{"formula": "4-layer WSe₂ nanosheet with AbA–BcB–CbC–AcA interlayer registry", "case": "bottom-up stacking notation, uppercase anions", "xc": "LDA", "remark": "not checked against measurements", "valence band edge Ev relative to the vacuum above the top surface [eV]": -5.028, "CBM vs. vacuum (top surface) [eV]": -4.025}
{"formula": "bilayer 3R-MoS₂ with stacking sequence AbA-BcB from bottom to top", "case": "bottom-up stacking notation, uppercase anions", "xc": "optB86b-vdW", "remark": "not checked against measurements", "valence band edge Ev relative to the vacuum above the top surface [eV]": -5.710, "CBM vs. vacuum (top surface) [eV]": -4.413}
{"formula": "a stack of α-In2Se3-type In2S3 (fourfold side up), α-In2Se3-type In2S3 (fourfold side down) and α-In2Se3-type In2S3 (fourfold side up) (bottom to top) in AcBbA BcCaB CbAaC stacking", "case": "sites lettered from the bottom, anions in capitals", "xc": "rev-vdW-DF2 with spin-orbit coupling", "remark": "not checked against measurements", "valence band maximum with respect to the top-side vacuum level, at 0.41 of the Γ→K distance [eV]": -5.629, "fraction of the VBM probability density in layer 1 from the bottom [%]": 0.00, "fraction of the VBM probability density in layer 2 from the bottom [%]": 50, "fraction of the VBM probability density in layer 3 from the bottom [%]": 49, "EC(Γ) − E_vac,top [eV]": -4.868, "layer-projected weight of the conduction band minimum (CBM) on layer 1 from the bottom [%]": 37}
{"formula": "a 4-layer stack of MoSe2 in AbA BcB AbA BcB stacking", "case": "sites lettered from the bottom, anions in capitals", "xc": "rev-vdW-DF2 with spin-orbit coupling", "remark": "not checked against measurements", "E_VBM(Γ) − E_vac (top side) [eV]": -5.245, "fraction of the VBM probability density in layer 1 from the bottom [%]": 11, "fraction of the VBM probability density in layer 2 from the bottom [%]": 45, "fraction of the VBM probability density in layer 3 from the bottom [%]": 36, "fraction of the VBM probability density in layer 4 from the bottom [%]": 8, "CBM at 0.56 of Γ→K vs. vacuum (top surface) [eV]": -4.322}
{"formula": "4-monolayer WS₂ film stacked AbA, CaC, BcB, CbC from bottom to top", "case": "bottom-up stacking notation, uppercase anions", "xc": "LDA", "remark": "not checked against measurements", "valence band edge Ev relative to the vacuum above the top surface [eV]": -5.241, "CBM vs. vacuum (top surface) [eV]": -4.273}
{"formula": "monolayer MoSe2 on a polar monolayer of CuBiP2Se6", "case": "2×2 on 1×1 cells, the polar layer strained to fit, the polar layer's dipole away from MoSe2, which lies on its side without the Cu", "xc": "optB86b-vdW", "remark": "not checked against measurements", "valence band edge Ev relative to the vacuum above the top surface [eV]": -5.482, "CBM vs. vacuum (top surface) [eV]": -4.756}
{"formula": "4-layer stack of H-MoTe2 in AbA BcB AbA BaB stacking", "case": "bottom-up stacking notation, uppercase anions", "xc": "r²SCAN+rVV10", "remark": "not checked against measurements", "E_VBM(Γ) − E_vac (top side) [eV]": -4.974, "fraction of the VBM probability density in layer 1 from the bottom [%]": 11, "fraction of the VBM probability density in layer 2 from the bottom [%]": 46, "fraction of the VBM probability density in layer 3 from the bottom [%]": 35, "fraction of the VBM probability density in layer 4 from the bottom [%]": 7, "CBM at 0.60 of Γ→K vs. vacuum (top surface) [eV]": -3.963}
{"formula": "bilayer SnS₂ stacked AbC AcB with one layer rotated in plane by 180°", "case": "bottom-up stacking notation, uppercase anions", "xc": "LDA", "remark": "not checked against measurements", "valence band edge Ev relative to the vacuum above the top surface [eV]": -6.807, "CBM vs. vacuum (top surface) [eV]": -5.503}
{"formula": "AbA BaB configuration of single-layer WSSe atop single-layer WSe₂ with the Se face of the Se-W-S sandwich in contact", "case": "anion positions in capital letters, lowest plane first, strained to remove the lattice mismatch", "xc": "r²SCAN+rVV10", "remark": "not checked against measurements", "E_VBM(Γ) − E_vac (top side) [eV]": -5.829, "fraction of the VBM probability density in layer 1 from the bottom [%]": 20, "fraction of the VBM probability density in layer 2 from the bottom [%]": 80, "CBM at 0.55 of Γ→K vs. vacuum (top surface) [eV]": -4.356, "layer-projected weight of the conduction band minimum (CBM) on layer 1 from the bottom [%]": 65, "layer-projected weight of the conduction band minimum (CBM) on layer 2 from the bottom [%]": 35}
{"formula": "antiparallel bilayer of BN in Ab Cb stacking", "case": "bottom-up stacking notation, uppercase anions", "xc": "HSE06 on r²SCAN+rVV10 geometries", "remark": "not checked against measurements", "valence band maximum with respect to the top-side vacuum level, at 0.98 of the Γ→K distance [eV]": -6.597, "fraction of the VBM probability density in layer 1 from the bottom [%]": 50, "fraction of the VBM probability density in layer 2 from the bottom [%]": 50, "CB edge position (K point) vs. top vacuum level [eV]": -1.102, "layer-projected weight of the conduction band minimum (CBM) on layer 1 from the bottom [%]": 50, "layer-projected weight of the conduction band minimum (CBM) on layer 2 from the bottom [%]": 50}
{"formula": "two-layer HfS₂ in parallel orientation (bottom layer AbC, top layer BcA)", "case": "bottom-up stacking notation, uppercase anions", "xc": "rev-vdW-DF2 with spin-orbit coupling", "remark": "not checked against measurements", "E_VBM(Γ) − E_vac (top side) [eV]": -6.412, "fraction of the VBM probability density in layer 1 from the bottom [%]": 50, "fraction of the VBM probability density in layer 2 from the bottom [%]": 50, "CB edge position (M point) vs. top vacuum level [eV]": -5.454, "layer-projected weight of the conduction band minimum (CBM) on layer 1 from the bottom [%]": 50, "layer-projected weight of the conduction band minimum (CBM) on layer 2 from the bottom [%]": 50}
{"formula": "bilayer of α-In2Se3-type Ga2Se3 (fourfold side up) on α-In2Se3-type Ga2Se3 (fourfold side down) in AbBcA BcAaB stacking", "case": "bottom-up stacking notation, uppercase anions", "xc": "r²SCAN+rVV10", "remark": "not checked against measurements", "valence band edge relative to the vacuum level above the top surface (at 0.32 of the distance from Γ to M) [eV]": -5.063, "fraction of the VBM probability density in layer 1 from the bottom [%]": 50, "fraction of the VBM probability density in layer 2 from the bottom [%]": 50, "EC(Γ) − E_vac,top [eV]": -3.749, "layer-projected weight of the conduction band minimum (CBM) on layer 1 from the bottom [%]": 50, "layer-projected weight of the conduction band minimum (CBM) on layer 2 from the bottom [%]": 50}
{"formula": "bilayer α-In₂Se₃ with AbBcA BaCcB stacking (tetrahedral sides facing away from each other)", "case": "under 2 GPa of vertical compressive stress, atomic planes lettered upward, capitals mark anions", "xc": "optB86b-vdW", "remark": "not checked against measurements; a layer's own planes slip at some shifts, so it may keep its form only by symmetry", "valence band edge Ev relative to the vacuum above the top surface [eV]": -5.024, "CBM vs. vacuum (top surface) [eV]": -4.655}
{"formula": "4-layer stack of GaS in AbbA BccB CaaC AbbA stacking", "case": "bottom-up stacking notation, uppercase anions", "xc": "rev-vdW-DF2 with spin-orbit coupling", "remark": "not checked against measurements", "valence band maximum with respect to the top-side vacuum level, at 0.10 of the Γ→K distance [eV]": -5.939, "fraction of the VBM probability density in layer 1 from the bottom [%]": 12, "fraction of the VBM probability density in layer 2 from the bottom [%]": 35, "fraction of the VBM probability density in layer 3 from the bottom [%]": 38, "fraction of the VBM probability density in layer 4 from the bottom [%]": 15, "EC(Γ) − E_vac,top [eV]": -4.197}
{"formula": "an antiparallel bilayer of GaSe-type AlTe on InSe in AbbA BaaB stacking", "case": "sites lettered from the bottom, anions in capitals, strained to a common lattice", "xc": "rev-vdW-DF2", "remark": "not checked against measurements", "valence band edge Ev relative to the vacuum above the top surface [eV]": -5.418, "CBM vs. vacuum (top surface) [eV]": -4.439}
{"formula": "a parallel bilayer of PtSe2 on HfSe2 in AbC AbC stacking", "case": "sites lettered from the bottom, anions in capitals, strained to a common lattice", "xc": "rev-vdW-DF2 with spin-orbit coupling", "remark": "not checked against measurements", "E_VBM(Γ) − E_vac (top side) [eV]": -5.547, "fraction of the VBM probability density in layer 1 from the bottom [%]": 88, "fraction of the VBM probability density in layer 2 from the bottom [%]": 12, "CB edge position (M point) vs. top vacuum level [eV]": -5.274, "layer-projected weight of the conduction band minimum (CBM) on layer 1 from the bottom [%]": 99, "layer-projected weight of the conduction band minimum (CBM) on layer 2 from the bottom [%]": 1}